Computed values

Crystal  System  Method  Remark  E(+5/+4) − EV, with EV of amorphous HfO2 [eV]  E(+2/+1) − EV, with EV of amorphous HfO2 [eV]  E(+1/0) − EV, with EV of amorphous HfO2 [eV]
an O vacancy with added S near the interface of amorphous HfO2 on amorphous SiO2  1.2 Å into the amorphous HfO2 from interface 1  TASK  one site in one model; a metastable level in HSE06; the defect moves or rebonds away from this site; includes a wider rearrangement of the stack; an unsure charge correction; the same calculation in HSE06 missed its lab check  0.73  1.90  0.51